Simulation summary

monoclinic HfO2 [P21/c], W on Hf's site, charge -2, spin 1, about C1 symmetry, nucleus: W with 6 O at 2.03 to 2.36 Å, part of the defect and with the most spin by HSE (remark: this charge is never the stable one) -> net spin on the atom (in its Voronoi cell) 1.564 electrons, net s spin on the atom (in its PAW sphere) 0.086 electrons, net p spin on the atom (in its PAW sphere) 0.003 electrons, net d spin on the atom (in its PAW sphere) 1.439 electrons, net f spin on the atom (in its PAW sphere) 0.001 electrons
Ge(100)-(2×1), with one H on each dimer atom, reaction Ge-H* + BCl3 → Ge-Cl* + BHCl2, 1.28 nm² cell by optB88-vdW//r2SCAN+rVV10 (remark: not checked against measurements) -> reaction energy (from the separated reactants to the adsorbed products) -0.49 eV, reaction energy (from the separated reactants to the separated products) -0.17 eV, desorption energy of the gaseous product 0.31 eV
RhSi [Pnma], free-standing 0.47 nm diameter [001] nanowire, 8 atoms per repeat, as Rh4Si4, 300 K, current along the wire by r²SCAN (remark: not checked against measurements; partly reconstructed from the ideal cut; gapped, so only thermal carriers conduct and the value is very unsure) -> ballistic conductance 0.0144 G₀, ballistic conductance per cross-sectional area 0.0065 ×10¹⁵ S/m², ratio to the bulk's ballistic conductance per area 0.0273, ratio to the bulk's conductivity (at the same constant relaxation time) 0.0147
amorphous phase of In-Ga-Zn-O with 1:1:2 cation stoichiometry, Zn atom (bonded to 3 O and 1 H; to 4 O without the defect; 1.69 Å from the defect) at an O vacancy holding one H (charge -1; as H on metal; the missing O was bonded to 1 In, 1 Ga and 2 Zn; nearest metals Zn at 1.9 Å, Zn at 1.9 Å, In at 2.5 Å, Ga at 2.9 Å and In at 3.4 Å) by LAK on r2SCAN geometries (remark: such values missed their lab check; a learned potential made the glass; it may ionize in a larger cell; metals trap two of the electrons, and in HSE06 such forms are almost never as stable as charge +1; includes a lasting rearrangement of the glass) -> quadrupole coupling C_Q of ⁶⁷Zn -13.5 MHz
reaction Al(CH3)3* → Al(CH3)2* + CH3* on Al/Ni-terminated NiAl(110) precovered with 4.3 CO per nm², 0.94 nm² cell by RPBE//rev-vdW-DF2 -> energy of the transition state relative to the gas-phase reactant 0.60 eV, energy of the transition state less that on the clean surface, both relative to the gas 0.36 eV
the reaction NCCN* → CCN* + N* on Rh(211) by harmonic transition-state theory on RPBE//rev-vdW-DF2 -> log10 of the forward rate constant in s⁻¹ (200 °C) 7.8, log10 of the forward rate constant in s⁻¹ (300 °C) 8.9, log10 of the forward rate constant in s⁻¹ (400 °C) 9.6, log10 of the backward rate constant in s⁻¹ (300 °C, per site at unit coverages) 1.8
polar o-HfO₂ with 3.12% of the cations replaced by Ba and 1.56% of the O sites left vacant as compensation, clamped to the polar phase's (001) plane at -1% biaxial strain, in its own lowest orientation, one quasi-random Hf31BaO63 cell by r²SCAN (remark: not checked against measurements) -> shortest edge of the pseudocubic cell 4.983 Å, middle edge of the pseudocubic cell 5.119 Å, longest edge of the pseudocubic cell 5.216 Å
pre-reaction complex of the gas-phase oxidative addition RhCl(CO)₂ + CH₃OH → RhH(CH₃O)Cl(CO)₂, singlet by PW6B95-D3(BJ)//ωB97X-D3(BJ) (remark: not checked against measurements) -> enthalpy at 298 K relative to the separated reactants -110.7 kJ/mol
Ir(111) with 1.0×10¹⁴ F/cm² on its terrace, etch step *IrF2 + *F → IrF3(g) (the Ir is an adatom, and takes F from the terrace), 1.02 nm² cell by RPBE//r2SCAN+rVV10 (remark: not checked against measurements; a structure isn't fully relaxed; the open-shell product is less sure) -> reaction energy (to the separated products) 2.65 eV, desorption energy of the gaseous product 2.73 eV
gaseous SbH2(SH), name: dihydrido(sulfanyl)antimony by ωB97M-V//ωB97X-D3(BJ) -> S 3p share of the orbital emptied by vertical ionization 91 %, H 1s share of the orbital emptied by vertical ionization 8 %, root-mean-square radius of the orbital emptied by vertical ionization 1.5 Å
wurtzite AlN co-doped with Li (8.33% of cation sites) and V (8.33% of cation sites), stress-free, one quasi-random Al40Li4V4N48 cell, single domain by HSE (remark: not checked against measurements; only r2SCAN+rVV10 found the lowest electronic state) -> elastic constant C11 343 GPa, elastic constant C12 135 GPa, elastic constant C13 107 GPa, elastic constant C33 259 GPa, elastic constant C44 106 GPa
β-silicon nitride, substitutional Pd impurity at the Si site, net spin 3 μB at charge -1 and 2 μB at charge -2 by DD-r2SCAN (remark: the spin is unsure; from an extrapolated curve; such barriers missed their lab check, and real ones can be far lower) -> classical capture barrier from the configuration-coordinate curves (hole capture at charge -2) 2.40 eV
gas-phase reaction SiCl(OiPr)3 → Si(OiPr)3 + Cl by ωB97M(2)//PBE0-D3(BJ) -> bond dissociation enthalpy at 298 K 508.8 kJ/mol
clean W(110), reaction WCl5 → WCl4* + Cl* at a full inhibitor layer of acetylacetone (enol) (bound by Hacac → C5H7O2* + ½ H2; 2.7 per nm²), less one molecule per cell,, 1.48 nm² cell by r2SCAN+rVV10 (remark: not checked against measurements) -> transition-state energy (relative to the separated reactants) -5.85 eV, activation barrier (from the adsorbed state) 0.29 eV, reaction energy (from the separated reactants to the adsorbed products) -5.87 eV
the gas-phase dissociative electron attachment e⁻ + Ti(NHMe)(OMe)3 → Ti(OMe)3⁻ + NHMe by r2SCAN-D4//ωB97X-D3(BJ) (remark: not checked against measurements) -> thermochemical threshold energy at 0 K 3.26 eV
Al-terminated θ-CuAl2(110) with a flat, clean surface, cut with its top layer 0.77 Å above the next (Cu) layer, primitive surface cell by r²SCAN (remark: not checked against measurements) -> fraction of electrons reflected into another band 0.17
β-PbF₂ (111) facet, reaction Pb* + 2 F* + Al(CH3)3(g) → Pb vacancy + PbF(CH3)(g) + AlF(CH3)2(g) at a top Pb atom (originally bonded to 7 F), 1.35 nm² cell by ωB97M-V//r2SCAN+rVV10 (remark: r2SCAN+rVV10 missed its lab check on which materials etch; the vacancy's form may be peculiar to r2SCAN+rVV10) -> overall reaction energy per atom removed 2.28 eV
single SnS₂ sheet placed on a single polar sheet of CuInP₂Se₆, √3×√3 on 1×1 cells, rotated by 30°, the polar layer strained to fit, as the polar layer's dipole switches from away from SnS2 to toward it by optB86b-vdW (remark: not checked against measurements) -> change in energy -0.60 meV/Å², change in the electrostatic potential step (vacuum above minus below) 0.566 V, change in the valence band offset (SnS2's edge minus the polar layer's) -0.250 eV, change in the mean electrostatic potential at SnS2's atoms relative to the polar layer's 0.251 V
otherwise clean Si (001)-2×1 surface with −1.5% in-plane lattice strain, reaction SiH2* → SiH* + H* (decomposition of an adsorbed fragment; the group's H moves to a surface Si atom that is bonded to its site) bridging neighbouring atoms of two dimers in one row (Si and Si), 2.29 nm² cell by transition-state theory on rev-vdW-DF2//r2SCAN+rVV10 (remark: r2SCAN+rVV10 missed its lab check on barriers; a spin crossing wasn't calculated; a state with two lone dangling bonds may have a lower, spin-polarized form) -> log10 of the rate constant of crossing the barrier in s⁻¹ (400 °C) 7.7, log10 of the rate constant of crossing the barrier in s⁻¹ (600 °C) 9.0, log10 of the rate constant of crossing the barrier in s⁻¹ (800 °C) 9.7, log10 of the rate constant of crossing the barrier in s⁻¹ (1000 °C) 10.3
hydroxylated m-ZrO₂(1̄11) surface (4.5 bridging OH/nm²), inhibitor layer of pyridine (bound by pyridine → pyridine*), 1.33 nm² cell by optB88-vdW//r2SCAN+rVV10 (remark: r2SCAN+rVV10 missed its lab check on layers' densities and losses; this layer may not form) -> saturation coverage (until sites run out or further molecules gain over 0.5 eV less than the first) 4.5 molecules per nm²
LaCu₂Ge₂ [I4/mmm], r2SCAN structure by r2SCAN with spin–orbit coupling + Boltzmann transport with a constant mean free path (remark: not checked against measurements) -> transverse orbital magnetoresistance Δρ/ρ (averaged over three axes, with field times mean free path at 100 T nm) 0.96 %, transverse orbital magnetoresistance Δρ/ρ (averaged over three axes, with field times mean free path at 1000 T nm) 29 %, longitudinal orbital magnetoresistance Δρ/ρ (averaged over three axes, with field times mean free path at 100 T nm) 0.56 %, longitudinal orbital magnetoresistance Δρ/ρ (averaged over three axes, with field times mean free path at 1000 T nm) 18 %
wurtzite GaN with Nd on 25% of the cation sites, stress-free, one quasi-random Ga36Nd12N48 cell, single domain by r²SCAN (remark: not checked against measurements) -> elastic constant C11 235 GPa, elastic constant C12 115 GPa, elastic constant C13 105 GPa, elastic constant C33 255 GPa, elastic constant C44 60 GPa
amorphous SiO₂ with 4.1 OH per 100 Å² of surface, reaction O-H* + Ru(EtCp)(dmpd) → O-Ru(EtCp)* + Hdmpd (Ru(EtCp)(dmpd) = (2,4-dimethylpentadienyl)(ethylcyclopentadienyl)ruthenium) at a full inhibitor layer of (dimethylamino)trimethylsilane (bound by SiMe3(NMe2) + H* → SiC3H9* + C2H7N; 2.8 per nm²), 1.45 nm² cell, gas at 10 Pa by transition-state theory on r2SCAN+rVV10 (remark: not checked against measurements; from a constrained structure, not a true saddle; one patch of a glass that a learned potential made; the slab has a lower form; with estimated vibrations) -> log10 of the net rate per site in s⁻¹, ignoring competing reactions (150 °C) -27.4, log10 of the net rate per site in s⁻¹, ignoring competing reactions (250 °C) -22.5, log10 of the net rate per site in s⁻¹, ignoring competing reactions (350 °C) -19.1
CH₄* dissociation to CH₃* + H* on Ni-terminated δ-Ni₂Si(100) (cell axes ordered b < a < c) by rev-vdW-DF2 (remark: this method missed its lab check) -> activation barrier from the adsorbed reactant 0.83 eV, energy of the transition state relative to the gas-phase reactant 0.58 eV
free pair of neutral calcium and arsenic atoms, lowest electronic state found, relative to the separate atoms by scalar-relativistic CCSD(T) (remark: not checked against measurements) -> interaction energy (0.5 Å apart) 1213.1 eV, interaction energy (0.6 Å apart) 668.5 eV, interaction energy (0.7 Å apart) 405.1 eV, interaction energy (0.8 Å apart) 262.3 eV, interaction energy (0.9 Å apart) 173.8 eV, interaction energy (1 Å apart) 115.4 eV
SiO₂ layer on Si₀.₇₅Ge₀.₂₅(001) strained to match silicon in-plane, Si dangling bond (backed by two Si and one Ge, a model of the Pb1 centre) near the interface, 1.0 Å into the Si0.75Ge0.25 from interface 1, total charge +1, reaction: Si-H + H on an anion → bare Si + H2 by HISS (remark: one path at one site in one model; the H2 is bound to the site; the reactants have a lower arrangement; the same calculation in HSE06 missed its lab check) -> energy of the initial state relative to the neutral dangling bond alone, H2 in the gas and a hole at the valence edge of Si0.75Ge0.25 -0.07 eV
pristine TiN(100), ordered monolayer of the phosphonic acid C10H6F17O3P (R-PO(OH)2 → RPO3* + H2, R = 1H,1H,2H,2H-perfluorodecyl), 3.74 molecules per nm², 2 per cell by r2SCAN+rVV10 on rev-vdW-DF2 geometries (remark: not checked against measurements) -> reaction energy per molecule (from the uncoated surface and the gas, negative if favourable) -4.22 eV, work function of the uncoated surface 2.78 eV
fluorinated α-phase Al₂O₃(0001) with 15.3 F per square nanometre, reaction Al(en)* + 3 F* → Al vacancy + AlF3(en)(g) (en = ethylenediamine) at a top Al atom (originally bonded to 3 O and 3 F), 1.37 nm² cell by ωB97M-V//r2SCAN+rVV10 (remark: not checked against measurements) -> desorption energy of the etch product 3.24 eV
amorphous phase of In-Ga-Zn-O with 2:1:2 cation stoichiometry, In atom (neighbours O at 2.03, 2.05, 2.12, 2.23 and 2.43 Å; nearest metal Zn at 3.15 Å; 2.76 Å from the defect) at interstitial H (charge +1; as a hydroxyl; nearest metals Zn at 2.4 Å, Zn at 2.5 Å, In at 2.8 Å, Ga at 3.0 Å and In at 3.1 Å) by HSE06 on r2SCAN geometries (remark: such values missed their lab check, which had only other elements; a learned potential made the glass) -> quadrupole coupling C_Q of ¹¹⁵In -317 MHz, field-gradient asymmetry η 0.78
wz-ZnO with a cation-site Mg concentration of 16.7%, (0001) film at -3% biaxial strain, one quasi-random Zn40Mg8O48 cell, single domain by LDA (remark: not checked against measurements) -> elastic constant C11 223 GPa, elastic constant C12 145 GPa, elastic constant C13 133 GPa, elastic constant C33 293 GPa, elastic constant C44 32 GPa
single Ir atom on S-deficient freestanding monolayer 1T-HfS₂, with a closest pair of S atoms removed from the top and bottom surfaces by rev-vdW-DF2 on r2SCAN+rVV10 geometries (remark: the same calculation in r2SCAN+rVV10 missed its lab check) -> binding energy (at its deepest site, against the free atom, positive if bound) 8.43 eV, energy relative to the free atom (at the transition state for passing through) -6.30 eV, energy relative to an adatom on the pristine sheet (at its deepest site) -3.20 eV, energy relative to an adatom on the pristine sheet (at the transition state for passing through) -1.07 eV
I⁻ formation via the gas-phase ion-pair process OsI + e → I⁻ + Os⁺ + e by PBE0-D3(BJ)//ωB97X-D3(BJ) (remark: not checked against measurements; includes a large, rough spin-orbit shift) -> thermochemical threshold energy at 0 K 7.79 eV